Calculations on the (110) surface of Ba2HoNbO6 (Fm-3m) (8.9 Å film) with HSE06 yield a largest spin moment on one atom of 3.937 μB.

With r2SCAN, we obtain for S_{O} (3-fold site) in orthorhombic Zr3GeO8 (Fmm2) (1 of 16 replaced) a theoretical widest gap near the Fermi level of 3.046 eV and a theoretical gap between filled and empty levels of 3.046 eV.